| Compound | System | Method | Remark | Result |
|---|---|---|---|---|
| Si(100)-(2×1) slab, one OH plus one H per dimer, every OH on the same row side | etch step (*Si)2(*SiH)Si(OH) + HF(g) + HF(g) → (*Si)2(*SiH)SiF + HF(g) + H2O(g) (HF replacing OH, with a second HF as the proton's relay), lateral cell area of 1.18 nm² | ωB97M-V//r²SCAN+rVV10 | r2SCAN+rVV10 missed its lab check on barriers; a barrierless path may exist; a higher saddle may lie on the way; the saddle covers only a later part of the step; the saddle covers only part of the step | barrier for the reverse step, starting from the adsorbed products 0.58 eV |
| Si dangling bond (back-bonded to two Ge and one Si) near the HfO$_{2}$/SiO$_{2}$/Si$_{0.75}$Ge$_{0.25}$(001) interface with Si$_{0.75}$Ge$_{0.25}$ strained to Si | 0.6 Å into the Si0.75Ge0.25 from interface 4, the lower (001) face of Si0.75Ge0.25 against SiO2, total charge 0, reaction: Si• + H2 → Si-H + H | HISS | one path at one site in one model; the released atom ends up bonded, not free; an end point may not be fully relaxed; more than one step, with one saddle converged; the path dips below its end; the same calculation in HSE06 missed its lab check | activation energy for the reverse reaction, E$_{a}$,r 0.39 eV |
| α-quartz SiO$_{2}$(0001) slab at a geminal hydroxyl coverage of 9.7 OH/nm² | etch step (*O)2SiF2 + HCl(g) + H2O(g) → (*O)SiClF2 + *OH + H2O(g) (HCl breaking the Si-O back bond, with H2O as the proton's relay), periodic slab with a lateral area of 1.44 nm² | r²SCAN+rVV10 | this method missed its lab check on barriers; a higher saddle may lie on the way; the saddle covers only a later part of the step; the saddle covers only part of the step | ΔE‡_rev (adsorbed products → TS) 0.50 eV |
| aminated monoclinic HfO$_{2}$(001) with bridging NH$_{2}$ and OH densities of 3.8 and 3.8 nm⁻² | etch step *Hf + *OH + HI(g) → *Hf-I + H2O(g) (HI turning OH into H2O), lateral cell area of 1.06 nm² | rev-vdW-DF2//r²SCAN+rVV10 | not checked against measurements; other bonds change too; the surface is metastable, as it has a lower form | barrier for the reverse step, starting from the adsorbed products 1.09 eV; effective barrier including desorption, defined as the largest rise from any state to a later state 2.09 eV |
| clean GaN (10$\bar{1}$0) | reaction NH3(g) → NH2* + H* (dissociative adsorption; NH2 goes to the Al atom and H to the N atom) at two bonded surface atoms (bare Al and bare N), 1.32 nm² slab cell | r²SCAN+rVV10 | this method missed its lab check on barriers; a state may be no true minimum | backward reaction barrier 1.12 eV |
| As• defect bonded to one each of Al, Ga and In near the Al$_{2}$O$_{3}$/In$_{0.5}$Ga$_{0.5}$As(001) (As-terminated) interface | 1.0 Å into the In0.5Ga0.5As from interface 2, the lower As-terminated (001) face of In0.5Ga0.5As against Al2O3, total charge 0, reaction: As-H + HF → As-F + H2 | HSE06 | one path at one site in one model; an end point may not be fully relaxed; more than one step, with one saddle converged; not checked against measurements | activation energy for the reverse reaction, E$_{a}$,r 0.12 eV |
| regular O atom near the a-HfO$_{2}$/a-In$_{2}$O$_{3}$ interface | 6.5 Å into the amorphous In2O3 from interface 2, total charge +1, reaction: O-H → H on another O, sought towards the channel's middle | HSE06 | one path at one site in one model; may include a change elsewhere in the stack; not checked against measurements | activation energy for the reverse reaction, E$_{a}$,r 1.05 eV |
| O-vacancy defect near the SiO$_{2}$/Si(001) interface, structure 2 | 5.0 Å into the amorphous SiO2 from interface 1, total charge +1, reaction: Si-H-Si → Si-Si + H on a nearby anion | HISS | one path at one site in one model; the products have a lower arrangement; not checked against measurements | activation energy for the reverse reaction, E$_{a}$,r 1.37 eV; ΔE$_{rxn}$ 1.30 eV |
| Si dangling bond with back-bonds to two Si and one O near the interface between SiO$_{2}$ and Si$_{0.75}$Ge$_{0.25}$(001) pseudomorphic to Si | 0.7 Å into the Si0.75Ge0.25 from interface 2, total charge -1, reaction: Si-H + H in a bond of the channel → bare Si + H2 | r²SCAN | one path at one site in one model; the bonds that change differ from those named; the products have a lower arrangement; the same calculation in HSE06 missed its lab check | activation energy for the reverse reaction, E$_{a}$,r 0.14 eV; ΔE$_{rxn}$ 0.81 eV |
| Ge(111) covered by 1 ML Cl (one per top Ge atom) | etch step (*Ge)3GeCl + H(g) → (*Ge)2GeHCl + *Ge• (H• breaking the Ge-Ge back bond), lateral cell area of 1.25 nm² | HSE06-D3(BJ)//r²SCAN+rVV10 with a ωB97M-V cluster correction | r2SCAN+rVV10 missed its lab check on barriers; its electronic state is in doubt; semilocal DFT tends to lower or remove radicals' barriers; the saddle may be that of another motion | backward reaction barrier 0.91 eV |
| V_O defect in the interface region of a-Al$_{2}$O$_{3}$ on a-InGa$_{3}$Zn$_{2}$O$_{8}$ | 0.7 Å into the amorphous Al2O3 from interface 1, total charge 0, reaction: the O vacancy + H2 → 2 H on its cations | r²SCAN | one path at one site in one model; not checked against measurements | activation energy for the reverse reaction, E$_{a}$,r 2.12 eV |
| defect-free In–O bond near the amorphous Al$_{2}$O$_{3}$/bixbyite In$_{2}$O$_{3}$(001) heterointerface | 0.6 Å into the bixbyite In2O3 from interface 2, total charge 0, reaction: In-O + H2O → In-OH + H-O | r²SCAN | one path at one site in one model; not checked against measurements | activation energy for the reverse reaction, E$_{a}$,r 0.27 eV |